DFT results

Calculations on Al substituting for Hg in Hg2As3Br in C2/c (1 in 12) with DFT-PBEsol yield a substitutional energy of -0.47 eV.
With DFT (r2SCAN), we obtain for Nb on the vanadium site (Nb$_{V}$) (next to 4 Mo, 4 Pd and 6 V) in PdMo$_2$V$_3$ in P4/mmm (1 out of 12) a substitutional energy of 0.02 eV.
Calculations on Ge on the In site (Ge$_{In}$) (6-fold site) in BiIn$_2$Se$_4$ in Imma (1 out of 8) with DFT (LDA) (remark: doubtful: it includes the strain energy of another functional's geometry) yield a substitutional energy of 0.61 eV.
With hybrid DFT (HSE06), we obtain for Mn on the Cu site (Mn$_{Cu}$) in rhombohedral CuLaO$_3$ (1 out of 8) (remark: doubtful: it includes the strain energy of another functional's geometry) a substitutional energy of -8.66 eV.